Simulation summary

r2SCAN gives the (011̄4) facet of Re₆W₂B (P3̄m1, trigonal) a work function of 5.04 eV. r2SCAN predicts that the (112̄0) facet of Zn₆Cu₅Pd (P3̄m1, trigonal) has a work function of 4.77 eV.